DFT results

| Formula | Symmetry | System | Functional | Remark | Formation energy [eV/atom] |
|---|---|---|---|---|---|
| GaAg2Co2Sb | P-6m2, no. 187 | - | MACE-MPA-0 (machine-learned potential) | - | 0.13 |
| CdNb4C2As | P-6m2, no. 187 | - | PET-OMAD-S (machine-learned potential) | - | -0.55 |
| SnGe4Se5 | Immm | - | WC | doubtful: it includes the strain energy of another functional's geometry | -0.31 |
| Ni2PdIn4 | R-3m | - | HSE06 hybrid DFT | - | -0.22 |
| In3ZnAsSe4 | P1, no. 1 | P1 order with 39% unlike pairs | DFT (PBEsol) | - | -0.46 |
| GaSCl | Amm2 | - | r2SCAN+D3(BJ) | - | -0.91 |
| Na2KCsTe2 | I-4m2, no. 119 | - | DFT (PBEsol) | - | -0.99 |
| Cu2NaKRb2Sb2 | Pm, no. 6 | - | HSE06 hybrid DFT | - | -0.36 |
| Zr3Ru3Si2Ge | P-62m | P-62m order with 42% unlike pairs | HSE06 hybrid DFT | doubtful: it includes the strain energy of another functional's geometry | -1.06 |
| CuPt4Mn3 | P4/mmm, no. 123 | - | DFT-LDA | not the ground state; doubtful: it includes the strain energy of another functional's geometry | -0.05 |
| SrCuBr4 | I4/mcm | - | DFT (PBEsol) | doubtful | -1.29 |
| Sn6V2Nb | C222, no. 21 | - | revTPSS | doubtful: it includes the strain energy of another functional's geometry | -0.11 |
| Sn2Hg4S3Te3 | P3m1, no. 156 | - | DFT (PBEsol) | - | -0.14 |
| Ta2Se5 | C2/c, no. 15 | - | DFT (PBEsol) | - | -0.51 |
| H2TeNF5 | P21, no. 4 | - | DFT-LDA | - | -1.50 |
| Fe2SrSe6 | P-31m, no. 162 | - | HSE06 hybrid DFT | doubtful: it includes the strain energy of another functional's geometry | -0.41 |